With r2SCAN, we obtain for a Zn atom (with a share of the trapped electrons; neighbours O at 1.92, 1.93 and 2.03 Å; nearest metal In at 2.65 Å; 4.23 Å from the defect) at interstitial H (charge -1; as a hydroxyl; nearest metals Ga at 2.5 Å, Zn at 2.6 Å, Zn at 2.7 Å, In at 2.7 Å and Zn at 2.8 Å) in a-InGaZnO$_4$ model prepared by cooling at 270 K/ps (remark: such values missed their lab check; a learned potential made the glass; it may ionize in a larger cell; metals trap two of the electrons, and in HSE06 such forms are almost never as stable as charge +1; includes a lasting rearrangement of the glass) a quadrupole coupling C_Q of ⁶⁷Zn of -25.0 MHz and a field-gradient asymmetry η of 0.44.

With HSE06 on r2SCAN geometries, we obtain for a Zn atom (bonded to 4 O; 3.94 Å from the defect) at an O vacancy (charge +2; the missing O was bonded to 4 In; nearest metals In at 2.2 Å, In at 2.5 Å, In at 2.6 Å, In at 2.6 Å and Zn at 2.9 Å) in amorphous In-Zn-O with In:Zn = 1:3 (remark: such values missed their lab check; a learned potential made the glass) a quadrupole coupling C_Q of ⁶⁷Zn of 21.8 MHz.